First-principles data

ScSbS2 (P1)
functional: rev-vdW-DF2
hole conductivity effective mass (directional harmonic mean): 0.327 m_0

trigonal HfMo2O8 (P-3m1)
functional: PBEsol
hole conductivity effective mass (directional harmonic mean): 4.252 m_0

trigonal Li2LaAgI6 (P-3m1)
functional: PBEsol
remark: doubtful
hole conductivity effective mass (directional harmonic mean): 2.119 m_0

monoclinic ordered La2Se2.75S0.25 (Pm)
functional: r²SCAN
hole conductivity effective mass (directional harmonic mean): 0.528 m_0
frequency of the highest optical mode at Γ in the computed cell: 247.2 1/cm
La2S3–La2Se3 mixing energy (Pnma endmembers as reference): 1.961 meV atom⁻¹

trigonal In2Al4P5As (P3m1)
functional: LDA
hole conductivity effective mass (directional harmonic mean): 0.293 m_0

tetragonal Ba2PbSrO4 (P4/mmm)
functional: r²SCAN
hole conductivity effective mass (directional harmonic mean): 0.227 m_0
frequency of the highest optical mode at Γ in the computed cell: 280.0 1/cm

hexagonal LiBa2CuAs2 (P-6m2)
functional: LDA
remark: doubtful: the gap is so narrow that the bands may be inverted
hole conductivity effective mass (directional harmonic mean): 0.078 m_0

monoclinic Ra2LaBiO6 (C2/m)
functional: r²SCAN
remark: doubtful
hole conductivity effective mass (directional harmonic mean): 4.121 m_0

orthorhombic CsNa2SbSe2S2 (Fmm2)
functional: LDA
hole conductivity effective mass (directional harmonic mean): 1.802 m_0

AuRhS2 (R-3m)
functional: r²SCAN
hole conductivity effective mass (directional harmonic mean): 0.817 m_0

tetragonal AlNbO4 (I-4m2)
functional: PBEsol
hole conductivity effective mass (directional harmonic mean): 2.608 m_0
arithmetic mean of the Voigt and Reuss shear moduli: 67.29 GPa
Hill Young's modulus EH: 180.1 GPa
elastic modulus C11: 365.4 GPa
elastic modulus C12: 119.3 GPa

LiIn3P2Se2 (P-4m2)
functional: OFR2
hole conductivity effective mass (directional harmonic mean): 0.287 m_0